Calculated properties

Crystal; Space group; Functional; Remark; Θ_D (elastic) [K]
cubic Hg4SeS3; #215; PET-MAD-S 1.6 (machine-learned potential); -; 144.8
K2NaSbS4; I-42m; SevenNet-l3i5 (machine-learned potential); -; 127.7
cubic MgSr3Se4; #221; PET-OMAD-S (machine-learned potential); -; 272.2
monoclinic GaInScYN4; #10; SevenNet-l3i5 (machine-learned potential); -; 472.0
Mg5ZnAl4N8; P1; PET-OMAD-S+D3(BJ) (machine-learned potential); -; 718.8
orthorhombic CdPbCs2BrCl5; #47; SevenNet-0 (machine-learned potential); -; 150.4
tetragonal ZrHfN2; #123; DFT (PBE); -; 556.6
monoclinic AuLi2CsS2; #12; PET-OMat-S (machine-learned potential); -; 129.4
orthorhombic VNbW2O8; #35; MACE-MPA-0 (machine-learned potential); doubtful: it relaxed to a cell whose proportions differ from the given one's by over 8%; 432.4
monoclinic SnZrHf2O8; #8; DFT (r2SCAN); -; 364.5
tetragonal RuFe3Cr4N2; #139; MACE-MPA-0 (machine-learned potential); -; 586.1
Pb2Cd2SeS3; I4/mmm; MACE-MPA-0 (machine-learned potential); -; 216.3
tetragonal Nb4CN4; #87; PET-OMat-S (machine-learned potential); -; 581.4
Ge2SnSiO8; P1; SevenNet-0 (machine-learned potential); -; 291.5
monoclinic LiBiSb7InTe14; #6; MACE-MPA-0+D3(BJ) (machine-learned potential); -; 173.9
Mg3STe2; C2/m; PET-OMat-S (machine-learned potential); -; 319.8
tetragonal SiGe3; #115; DFT (PBE); -; 393.6
MgZnO2; P4/mmm; DFT (PBEsol); -; 656.2
Y3InPN3; P4/mmm; SevenNet-0 (machine-learned potential); -; 441.8
Hf2TiSi3O12; P2; MACE-MPA-0 (machine-learned potential); -; 325.5
Zn3CdO4; Pm-3m; MACE-MPA-0 (machine-learned potential); -; 413.0
cubic Pb3SnSe4; #221; PET-MAD-S 1.6 (machine-learned potential); -; 187.8
orthorhombic Na2K2AsCl; #31; DFT (PBEsol); -; 186.3
monoclinic InAlSc8La2N12; #12; MACE-MPA-0 (machine-learned potential); -; 620.5